Si6Ge5Sn in P3m1; LAK; ΔHf: 0.09 eV atom⁻¹
TaZrCN in No. 123, (1 1 0) slab, 4.5 Å thick film; PET-MAD-S 1.6 (machine-learned potential); E_surf: 1.63 J/m^2
NiAs, (11-20) film, about 7 Å thick; AM05; E_vac − EF: 4.79 eV
strontium palladium oxide (Sr2PdO3) in No. 71, substitutional N impurity at the O site (next to 1 Pd), substituted fraction x = 1/15; DFT-r2SCAN; net magnetic moment of the simulation cell (spin only): 1 μB; largest on-site spin moment: 0.478 μB
zirconium titanium nitride (ZrTiN2) in No. 166, substitutional Hf impurity at the Ti site, substituted fraction x = 1/7; DFT-PBE; near-Fermi-level density of states (DOS, window half-width ≈ 0.4 eV): 0.402 states/eV per atom
intermetallic ZrNi4Zn in No. 216, substitutional Ti impurity at the Zr site, substituted fraction x = 1/4; DFT-PBE; near-Fermi-level density of states (DOS, window half-width ≈ 0.4 eV): 0.709 states/eV per atom
cadmium zinc oxide (CdZnO2) in No. 156, substitutional F impurity at the O site (next to 1 Cd and 3 Zn), substituted fraction x = 1/18; DFT-PBEsol; length of lattice vector a: 3.404 angstrom; lattice constant c: 5.649 angstrom; avg. dopant–NN distance (4 neighbors): 2.315 angstrom; ΔV_atom/V_atom: 1.722 %
WMoS2Se2 in No. 6, isolated sheet, 2 ML; PBE+D3(BJ); IP: 5.13 eV
rocksalt MgO, neutral F interstitial, O-rich case, periodic cell with 32 atoms; DFT-PBEsol; ΔEf: 2.32 eV
Janus SnSSe in P3m1, sheet, 1 layer; PBE+D3(BJ) (remark: doubtful); IP: 5.99 eV
HfZr3C2Si2 in No. 6; DFT-PBE (remark: doubtful: it includes the strain energy of another functional's geometry); ΔHf: -0.45 eV atom⁻¹
lithium zinc germanide (Li2ZnGe) in No. 216, (1 1 0) slab, 4.3 Å thick film; DFT (LDA) (remark: doubtful); near-Fermi-level density of states (DOS, window half-width ≈ 0.2 eV): 0.106 states/eV per atom